Simulation summary

| compound | symmetry | system | functional | remark | result |
|---|---|---|---|---|---|
| SrCaPCl | P4/mmm | - | revPBE+D3(BJ) | - | directional harmonic mean hole mass ⟨1/m_h*⟩⁻¹ 0.199 m_e |
| monoclinic SnPtS₂Se₂ | P2/m | atomically thin sheet, 2 layers | DFT (LDA) | - | directional harmonic mean hole mass ⟨1/m_h*⟩⁻¹ 0.563 m_e |
| trigonal Mg₂Cd₄SSe₅ | P3m1 | - | DFT-PBE | - | directional harmonic mean hole mass ⟨1/m_h*⟩⁻¹ 0.345 m_e |
| tetragonal Na₄MgTe₂Cl₂ | I4/mmm | - | DFT-PBE | - | directional harmonic mean hole mass ⟨1/m_h*⟩⁻¹ 0.538 m_e; modulus of rigidity (Hill average) 13.08 GPa; Young's modulus (Voigt–Reuss–Hill average) 33.40 GPa; c11 49.08 GPa; c12 21.83 GPa |
| monoclinic scandium orthoaluminate | Cm | - | DFT-r2SCAN | doubtful | directional harmonic mean hole mass ⟨1/m_h*⟩⁻¹ 2.801 m_e |
| monoclinic Al₄PAs₃ | Pm | - | revPBE | - | directional harmonic mean hole mass ⟨1/m_h*⟩⁻¹ 0.325 m_e |
| monoclinic Mg₃Zn₂HgO₆ | C2 | - | DFT-PBEsol | - | directional harmonic mean hole mass ⟨1/m_h*⟩⁻¹ 0.619 m_e; modulus of rigidity (Hill average) 35.04 GPa; Young's modulus (Voigt–Reuss–Hill average) 95.92 GPa; frequency of the highest optical mode at Γ in the computed cell 541.6 cm⁻¹; formation energy referenced to the P4̄m2 phases of MgZnO₂ and MgHgO₂ 0.513 meV atom⁻¹ |
| Cd4ZnS5 | Cm | - | PW91 | - | directional harmonic mean hole mass ⟨1/m_h*⟩⁻¹ 0.336 m_e |